| crystal | case | theory | remark | energy of the transition state relative to the neutral passivated site alone and an electron at the conduction edge of 4H-SiC [eV] | energy of the final state relative to the neutral passivated site alone and an electron at the conduction edge of 4H-SiC [eV] |
|---|---|---|---|---|---|
| a Si dangling bond (backed by three C) near the interface of SiO2 on the polar faces of 4H-SiC | 0.8 Å into the 4H-SiC from interface 1, the Si face, (0001), of 4H-SiC against SiO2, total charge -1, reaction: Si-H → H in one of that atom's back bonds | r2SCAN | one path at one site in one model; the bonds that change differ from those named; the same calculation in HSE06 missed its lab check | 3.47 | 3.15 |